{"compound": "GaGdO2", "space_group": "R-3m, rhombohedral", "method": "r²SCAN", "remark": "the magnetic order is undecided", "total magnetic moment per atom [μB/atom]": 0.00}
{"compound": "RhSiYZn", "space_group": "I41/amd, tetragonal", "method": "r²SCAN", "total magnetic moment per atom [μB/atom]": 0.00}
{"compound": "Cd3O5Te", "space_group": "P21, monoclinic", "method": "r2SCAN+rVV10", "total magnetic moment per atom [μB/atom]": 0.00}
{"compound": "Hf2Sn4Nb2O13", "space_group": "P1", "method": "r²SCAN", "total magnetic moment per atom [μB/atom]": 0.00}